DFT-HSE06 gives tetragonal Ba2CeF8Na (I-4m2, no. 119) a sizes of the largest moments within atomic spheres (Ce) of 0.95 μB. DFT-HSE06 gives triclinic MnO5SiZn (P-1, no. 2) a sizes of the largest moments within atomic spheres (Mn) of 2.59 μB. DFT-HSE06 predicts that Ba3CeRu2O9 (P63/mmc) has a sizes of the largest moments within atomic spheres (Ru) of 0.97 μB. DFT-HSE06 predicts that monoclinic Cu2F5Li2 (P2_1/m, no. 11) has a sizes of the largest moments within atomic spheres (Cu) of 0.58 μB. DFT-HSE06 gives K2Cu(SeO3)2 (C2/m) a sizes of the largest moments within atomic spheres (Cu) of 0.76 μB. DFT-HSE06 predicts that PtF5 (C2/c) has a sizes of the largest moments within atomic spheres (Pt) of 0.39 μB and a sizes of the largest moments within atomic spheres (F) of 0.12 μB. DFT-HSE06 gives Ag6InO8(NO3) (Fmm2) a sizes of the largest moments within atomic spheres (Ag) of 0.42 μB and a sizes of the largest moments within atomic spheres (O) of 0.11 μB. DFT-HSE06 gives triclinic F6FeHg (P-1, no. 2) a sizes of the largest moments within atomic spheres (Fe) of 3.29 μB. DFT-HSE06 predicts that tetragonal CoFeMg30O32 (P4/mmm, no. 123) has a sizes of the largest moments within atomic spheres (Fe) of 3.46 μB and a sizes of the largest moments within atomic spheres (Co) of 2.59 μB. DFT-HSE06 predicts that orthorhombic CuNiO6Pt2 (Cmmm, no. 65) has a sizes of the largest moments within atomic spheres (Cu) of 0.78 μB and a sizes of the largest moments within atomic spheres (O) of 0.11 μB. DFT-HSE06 gives tetragonal CsO7PaV2 (P4/mmm, no. 123) a sizes of the largest moments within atomic spheres (V) of 0.69 μB. DFT-HSE06 gives monoclinic CeN4Tb2Y (P2/m, no. 10) (remark: 4f moments left out) a sizes of the largest moments within atomic spheres (Ce) of 0.10 μB. DFT-HSE06 predicts that monoclinic Cu2Mn3O8 (C2/m, no. 12) has a sizes of the largest moments within atomic spheres (Mn) of 2.63 μB, a sizes of the largest moments within atomic spheres (Cu) of 0.77 μB and a sizes of the largest moments within atomic spheres (O) of 0.14 μB. DFT-HSE06 gives monoclinic ScTe4Y2 (C2/m, no. 12) a sizes of the largest moments within atomic spheres (Sc) of 0.43 μB. DFT-HSE06 gives monoclinic AgCl6Pd (C2/c, no. 15) a sizes of the largest moments within atomic spheres (Ag) of 0.41 μB and a sizes of the largest moments within atomic spheres (Cl) of 0.13 μB. DFT-HSE06 predicts that CuMg14FeO16 (Pmmm) has a sizes of the largest moments within atomic spheres (Fe) of 3.67 μB, a sizes of the largest moments within atomic spheres (Cu) of 0.48 μB and a sizes of the largest moments within atomic spheres (O) of 0.13 μB.